1. S at the Σ75 (3 -4 0)/(2 -11 10) 52.2° asymmetric GB in CsCl-type NiAl, lowest-energy structure located, 3.25 solutes per nm²: PBEsol (remark: not checked against measurements; the solute changed the boundary's structure; counted from an added atom in the bulk, though it's lower there on a host's site) segregation energy from an interstitial site in bulk NiAl (negative if bound) (mean per solute atom) -4.30 eV